DFT results

Ir₂PtNiAl₄ (No. 99), neutral Ni antisite on the Ir site (8-fold site), 32-atom host supercell, chemical potentials taken from the elemental phases by GGA-PBEsol -> E_form 0.65 eV
Ti₂Ni₂Ga (No. 127), neutral Ni monovacancy, 30-atom host supercell, chemical potentials taken from the elemental phases by rMS-RPBEl (remark: doubtful: it includes the strain energy of another functional's geometry) -> E_form 1.00 eV